LiBa4CuO4(CO3)2 (I-42m, No. 121) / DFT (r2SCAN) / elastic constant (C11): 148 GPa / elastic constant (C12): 37.2 GPa / elastic constant (C13): 49.6 GPa / elastic constant (C33): 123 GPa / elastic constant (C44): 29.4 GPa / elastic constant (C66): 37.5 GPa
Sr2CaMg5 (I4/mmm, No. 139) / DFT (r2SCAN) / field gradient Vzz (Sr): -2.52 ×10²¹ V/m² / field gradient's asymmetry (Sr): 0.00 / quadrupole coupling size (Sr): 18.6 MHz / highest NQR line (Sr): 3.10 MHz / field gradient Vzz (Ca): -0.20 ×10²¹ V/m² / field gradient's asymmetry (Ca): 0.00